Calculated properties

Q: What does HSE06@PBE give for scheelite zirconium germanate?
A: The calculated band gap is 5.97 eV.